Within DFT (r2SCAN), IrRhFeSc (#216) is found to have a real part of the relative permittivity at 633 nm of -0.69 and an imaginary permittivity ε″ at 633 nm of 24.

Within DFT (r2SCAN), PbNi₂Er₂ (#65) is found to have a real part of the relative permittivity at 633 nm of -2.2 and an imaginary permittivity ε″ at 633 nm of 16.

Within DFT (r2SCAN), Ir₂NbMg (#123) is found to have a real part of the relative permittivity at 633 nm of -2.2 and an imaginary permittivity ε″ at 633 nm of 22.

PbPtLuLi (#216) was studied in DFT (r2SCAN), where its real part of the relative permittivity at 633 nm equals 20 and its imaginary permittivity ε″ at 633 nm equals 20.